{"formula": "reaction AlH3(N(CH3)3)* → AlH3* + N(CH3)3* on Ru(0001) precovered with 1.3 hfac per nm²", "case": "1.59 nm² cell, hfac: hexafluoroacetylacetonate", "xc": "r²SCAN+rVV10//rev-vdW-DF2", "remark": "the same calculation in rev-vdW-DF2 missed its lab check on clean surfaces' barriers", "E_TS relative to the gas-phase reactant [eV]": -3.14}